Q: What does DFT (r2SCAN) give for K22Si10O21 (space group P1)?
A: The calculated Kane energy at the minimum direct band gap is 0.27 eV.

Q: What does DFT (r2SCAN) give for Ba3Co(CN)3 (space group P63/m, no. 176)?
A: The net spin moment is 0.00 Bohr magnetons per atom.

Q: What does DFT (r2SCAN) give for Tl2Ag2SiS4 (space group Ibam)?
A: The E_f is -0.53 eV/atom.

Q: What does r²SCAN+rVV10 give for CsPd5BiS2 (space group P4/mmm, no. 123)?
A: The density is 8.53 g/cm^3, the energy above the convex hull of competing phases is 40 meV per atom, the energy of cohesion is 4.05 eV/atom and the N(EF) is 0.36 per eV per atom.

Task: estimate the DFT (r2SCAN) result for Ac2ThO4Te (space group P4/mmm).
Answer: net spin moment 0.00 Bohr magnetons per atom

Q: What does the Wannier-Mott model (on r²SCAN's masses and permittivity) give for spinel cadmium indium oxide?
A: The Wannier-Mott exciton radius is 12.9 angstrom and the Wannier–Mott exciton Rydberg energy Ry* is 0.127 eV.

Q: What does r²SCAN+rVV10 with independent particles and HSE06's gap, at 589 nm give for Zn2NCl (space group Pna21)?
A: The birefringence at 589 nm (if below the direct band gap) is 0.045 and the refractive index at 589 nm (for photon energies below the direct gap) is 2.11.

Task: estimate the DFT (r2SCAN) result for hafnyl fluoride (HfOF2) (space group P4/mmm, no. 123).
Answer: net spin moment 0.00 Bohr magnetons per atom

Task: estimate the DD-RSH-CAM with spin-orbit coupling result for CaMgCdN2 (space group P3m1, no. 156).
Answer: calculated band gap 1.43 eV

Task: estimate the DFT (r2SCAN) result for RuRhSi2 (space group P21).
Answer: density 8.31 g/cm^3, energy above the convex hull of competing phases 60 meV per atom, energy of cohesion 5.96 eV/atom and N(EF) 0.57 per eV per atom

Task: estimate the DFT (r2SCAN) result for LuAlB2O6 (space group C2/c).
Answer: E_f -3.12 eV/atom

Q: What does G0W0 from r²SCAN give for NaLi2As (space group P63/mmc, no. 194) (start: r²SCAN)?
A: The minimum direct gap from r²SCAN-based G₀W₀ is 2.00 eV and the minimum direct gap minus fundamental gap from G0W0 on top of r2SCAN is 0.00 eV.

Q: What does r²SCAN+rVV10 give for K6CdTe4 (space group P63mc, no. 186)?
A: The static relative permittivity is 7.1.

Q: What does DFT (r2SCAN) give for titanium(II) selenide (TiSe) (space group I41md, no. 109)?
A: The net spin moment is 0.00 Bohr magnetons per atom.

Task: estimate the DFT (r2SCAN) result for Ba2PCl (space group R-3m, no. 166).
Answer: density 3.98 g/cm^3, energy above the convex hull of competing phases -53 meV per atom and energy of cohesion 4.16 eV/atom
When it is measured, the density is 4.01 g/cm³ (anti-α-NaFeO2 type).

Task: estimate the r²SCAN+rVV10 result for SrTe2Br (space group Cmcm, no. 63).
Answer: calculated band gap 0.00 eV